Calculated properties

Calculations on WCoPtNi (space group P-1) with HSE06 yield a density of electronic states g(E) within roughly 0.4 eV on either side of the Fermi level of 0.744 states/eV per atom.
Calculations on Ca2GeSiN4 (space group I-4) with PBEsol yield an enthalpy of formation of -1.09 eV per atom.